## Mo$_{12}$Al$_3$Ir (Fm-3)
SevenNet-0 (machine-learned potential) results
frequency of the lowest Γ-point optical mode (negative values denote imaginary frequencies): 113.9 cm-1

## Ti2MnFeIr2Al2 (P-4m2)
PET-OMat-S (machine-learned potential) results
frequency of the lowest Γ-point optical mode (negative values denote imaginary frequencies): 119.4 cm-1

## YRh$_2$GaPb (P4/nmm)
DFT-HSE06 results
remark: doubtful: it relaxed to a cell whose proportions differ from the given one's by over 8%
frequency of the lowest Γ-point optical mode (negative values denote imaginary frequencies): -35.32 cm-1

## SrAg$_2$Te$_2$ (I4/mmm)
rev-vdW-DF2 results
frequency of the lowest Γ-point optical mode (negative values denote imaginary frequencies): 49.08 cm-1

## MgCdSn$_2$O$_4$ (Pmm2)
rev-vdW-DF2 results
frequency of the lowest Γ-point optical mode (negative values denote imaginary frequencies): 68.02 cm-1
strong-absorption onset (α = 10 μm⁻¹): 1.301 eV
reflectance R at λ = 589 nm: 23.66 %
optical constant n at 589 nm: 2.255
absorption index k at 589 nm: 1.105
optical constant n at 193 nm: 1.508

## V$_2$Au$_2$Al$_3$Ga (Fmmm)
PET-MAD-S 1.6 (machine-learned potential) results
frequency of the lowest Γ-point optical mode (negative values denote imaginary frequencies): 70.71 cm-1

## Ba3SeO6 (R-3)
SevenNet-l3i5 (machine-learned potential) results
frequency of the lowest Γ-point optical mode (negative values denote imaginary frequencies): 72.28 cm-1

## Cd$_2$WMoN$_4$ (P-6m2)
SevenNet-0 (machine-learned potential) results
remark: doubtful: it relaxed to a cell whose proportions differ from the given one's by over 8%
frequency of the lowest Γ-point optical mode (negative values denote imaginary frequencies): -44.57 cm-1